formula & case & method & remark & average Bader charge of the cations in cation plane 7 [e] & average Bader charge of the cations in cation plane 8 [e] \\
\hline
ferroelectric orthorhombic (Pca2_1) Hf0.5Zr0.5O2(001) sandwiched between short-circuited Si-terminated CoSi2(001) electrodes & 8 cation planes thick, ordered alloy, fluorite-type CoSi2 strained to fit the film, abrupt single-domain model, polarization counted from cubic fluorite, with 1/2 O added and 1/2 H added for each outermost cation at its top interface, polarized away from the top interface, planes counted from the interface that the polarization points away from & r²SCAN+rVV10 & not checked against measurements; the electrode is strained by up to 5.1%; an electrode reconstructed & 2.67 & 2.34 \\
short-circuited Pt(111)/wurtzite Al0.67Sc0.33N(0001)/Pt(111) capacitor & 8 cation planes thick, ordered alloy with zigzag chains of the rarer cation, fcc Pt strained to fit the film, abrupt single-domain model, with Sc in place of all the outermost cations at its top interface, polarized toward the top interface, planes counted from the interface that the polarization points away from & r²SCAN+rVV10 & not checked against measurements & 2.23 & 1.80 \\